| Crystal | System | Functional | Remark | Result |
|---|---|---|---|---|
| H/Si(100)-(2×1) (1 H per dimer atom) + HF (3.4 nm⁻²) | recoil ejection of F from the surface, kick along the outward normal to the F atom, which has 1 F-Si bond to the surface and is outermost, 1.18 nm² cell at 0 K, one trajectory after a recoil of 5.929 eV, the departing fragment being the kicked atoms with any ligands that hung on them, less any that have broken away | r2SCAN molecular dynamics | may be off, as the trajectory didn't conserve energy well | retarding force on the leaving fragment at 7.23 fs 3.96 eV/Å; retarding force on the leaving fragment at 15.85 fs 4.05 eV/Å; retarding force on the leaving fragment at 29.35 fs 4.14 eV/Å; retarding force on the leaving fragment at 113.35 fs 2.85 eV/Å |
| hydroxylated monoclinic HfO2(001), with 7.6 bridging OH per nm², then modified (OH replaced by Br: 5.7 per nm²) | recoil ejection of HfBr from the surface, kick along the outward normal to the group HfBr as a whole with ligands that it shared with its neighbours, which has 4 Hf-O, 1 Hf-Br and 1 Br-Hf bonds to the surface and whose Hf lies 2.67 Å below the highest atom, 1.06 nm² cell at 0 K, one trajectory after a recoil of 15.82 eV, the departing fragment being the kicked atoms with any ligands that hung on them, less any that have broken away | r2SCAN molecular dynamics | may be off, as the trajectory didn't conserve energy well | retarding force on the leaving fragment at 16.3 fs 5.75 eV/Å; retarding force on the leaving fragment at 31.3 fs 6.20 eV/Å; retarding force on the leaving fragment at 50.8 fs 4.99 eV/Å; retarding force on the leaving fragment at 71.8 fs 4.19 eV/Å; retarding force on the leaving fragment at 98.8 fs 2.91 eV/Å; retarding force on the leaving fragment at 128.8 fs 2.51 eV/Å |
| initially clean Al(100) with 6.3 Cl atoms added per nm² | recoil ejection of AlCl2 from the surface, kick along the outward normal to the group AlCl2 as a whole, which has 2 Al-Cl bonds to the surface and whose Al lies 1.81 Å below the highest atom, 1.27 nm² cell at 0 K, one trajectory after a recoil of 2.807 eV, the departing fragment being the kicked atoms with any ligands that hung on them, less any that have broken away | r2SCAN molecular dynamics | - | retarding force on the leaving fragment at 23.28 fs 2.07 eV/Å; retarding force on the leaving fragment at 50.49 fs 2.37 eV/Å; retarding force on the leaving fragment at 97.24 fs 0.55 eV/Å; retarding force on the leaving fragment at 186.84 fs -0.28 eV/Å; retarding force on the leaving fragment at 330.98 fs -0.12 eV/Å |